DFT results

c-In2O3, fluorine interstitial adjacent to a magnesium-for-indium substitution, net charge -1, electron spin 1/2, host In site with 6 bonds to O averaging 2.18 Å, symmetry close to C1; HSE06 (remark: a lower, rearranged state exists); spin population summed over all F atoms: 0.05 electrons; spin population summed over all In atoms: -0.01 electrons; spin population summed over all Mg atoms: 0.00 electrons; spin population summed over all O atoms: 0.97 electrons
Ta2AlC in P6_3/mmc, #194, boron trapped by the tantalum vacancy; PBEsol on rescaled r²SCAN geometries (remark: not checked against measurements; the lowest interstitial has a host atom off its site, which may take a high barrier to reach; in the undisturbed crystal it would dissolve less, bind to vacancies more strongly and perhaps move faster; a site further from the vacancy may bind it more); log10 of the vacancy concentration per host atom required to trap 50% of the B at 100 °C: -9.3; log10 of the vacancy concentration per host atom required to trap 50% of the B at 400 °C: -5.7; log10 of the vacancy concentration per host atom required to trap 50% of the B at 800 °C: -4.1
gas-phase oxidative-addition pathway from MoBr4 + HI to MoHBr4I; PW6B95-D3(BJ)//ωB97X-D3(BJ) (remark: the same calculation in ωB97M-V missed its lab check on transition metals' reaction enthalpies; a species has a lower, rearranged form); heat of reaction ΔH at 298 K: 102.0 kJ mol⁻¹
W(110)/wz-ZnO(0001)/W(110) heterostructure under short-circuit conditions, single domain, 8 cation planes thick, bcc W strained to the film's lattice; r²SCAN+rVV10 (remark: this method missed its lab check; an interface reacted; sensitive to the k-mesh; a band edge is near the Fermi level in r2SCAN+rVV10, so carriers may spill into the film; includes any change in the interface's bonding); ΔΦ_B for electrons (P away from electrode − P toward electrode): -0.18 eV; effective interfacial screening length: -0.009 Å
a-InGaZnO4 (6.9 OH/nm²), band of the Hf-Cl stretch of Cl bonded to Hf (mixed with the motion of the slab's own bonds; one mode per cell) at the reacting site before the step O-HfCl3* + H2O → O-HfCl2(OH)* + HCl (earlier: HfCl4 binds at O-H and loses Cl as HCl), supercell cross-section 1.2 nm²; PBEsol (remark: not checked against measurements; one small patch, and a learned potential made the glass; other bonds also changed, which the equation doesn't show; less sure, as it couples to atoms that were held; rough, from few k-points); IR intensity per cell summed over both in-plane directions: 110 km/mol
amorphous 2:1:3 indium-gallium-zinc oxide, Zn atom (bonded to 4 O; to 5 O without the defect; 2.99 Å from the defect) at an O vacancy holding one H (charge +1; as H on metal; the missing O was bonded to 2 In and 2 Zn; nearest metals Zn at 2.0 Å, In at 2.3 Å, In at 2.3 Å, Zn at 3.0 Å and Zn at 3.1 Å); r2SCAN (remark: such values missed their lab check; a learned potential made the glass); ⁶⁷Zn quadrupole coupling C_Q (eQV_zz/h): -16.4 MHz; quadrupolar asymmetry parameter η_Q: 0.52
Ti5Si3 in P6_3/mcm, #193, nitrogen trapped by the titanium vacancy, energetically favoured Ti site, N bonded to 5 Ti, with vacancy creation, N2 gas as N source, pure Ti as reservoir for the removed atom; PBEsol on rescaled r²SCAN geometries (remark: not checked against measurements; a site further from the vacancy may bind it more); energy of solution ΔE_sol (ZPE not included): 0.08 eV; heat of solution with the ZPE correction calculated in r2SCAN: 0.09 eV
SiMe3(NMe2) adsorbed on α-cristobalite SiO2(101) with 4.9 Cl per nm², adsorbed without dissociation, 0.61/nm²; ωB97M-V//r²SCAN+rVV10 (remark: not checked against measurements); adsorption energy, defined as E(adsorbate/surface) − E(surface) − E(free adsorbate): -0.46 eV